DFT results

## La₂FeRuGe₂ (P2₁/m, no. 11), 2 + 2 superlattice
LDA results
remark: doubtful: it includes the strain energy of another functional's geometry
ΔHf: -0.61 eV per atom

## Ga2TeS (P63mc)
LDA results
remark: doubtful: it includes the strain energy of another functional's geometry
ΔHf: -0.44 eV per atom

## Pd₆SnPb (Fm-3m, no. 225), 1 + 1 superlattice
LDA results
remark: doubtful: it includes the strain energy of another functional's geometry
ΔHf: -0.40 eV per atom

## CsKCAs₂ (C2/m, no. 12), 4 + 4 superlattice
LDA results
remark: doubtful: it includes the strain energy of another functional's geometry
ΔHf: 0.11 eV per atom

## NaAgCdS₂ (P3m1, no. 156)
r2SCAN results
ΔHf: -0.75 eV per atom

## ordered TaMo₀.₅W₀.₅N (P4mm, no. 99), 1 + 1 superlattice
r2SCAN results
ΔHf: -0.86 eV per atom

## Mn2FeCo (Amm2), 1 + 1 superlattice
PBEsol results
ΔHf: 0.00 eV per atom

## LaRhBC (P4/nmm, no. 129)
TM results
ΔHf: -0.44 eV per atom

## TaPtSe₃Te (P3m1, no. 156)
r2SCAN+D3(BJ) results
ΔHf: -0.53 eV per atom

## Zr3Ti3Sn2 (P-3m1), 2 + 2 superlattice
PBEsol results
ΔHf: -0.36 eV per atom

## KCuC₂ (P4/mmm, no. 123)
PET-MAD-S 1.6+D3(BJ) (machine-learned potential) results
ΔHf: 0.23 eV per atom

## Fe₂CoNi (Pmmm, no. 47)
SevenNet-l3i5 (machine-learned potential) results
ΔHf: -0.08 eV per atom